Simulation summary

Ba5Bi2O2 (P4/mmm, tetragonal) was studied in DD-RSH-CAM, where its computed largest gap near EF equals 0.746 eV and its computed electronic gap between occupied and empty levels equals 0.746 eV.

Cl on the S site (Cl_{S}) (next to 1 Sn and 2 Ti) in a sheet of Hf2Ti2SnS10 (1 in 30) was studied in HSE06 hybrid DFT (remark: doubtful: the k-mesh, or the interpolation on it, may be too coarse), where its computed largest gap near EF equals 1.391 eV.

Ag6TeO6 (R-3, rhombohedral) was studied in HSE06 hybrid DFT, where its computed E_gap equals 1.19 eV.

Within HSEsol, a (001)-oriented Gd2ZrO5 surface (Cmcm, orthorhombic) (10.9 Å film) is found to have a largest local spin magnetic moment μ_spin of 6.912 Bohr magnetons.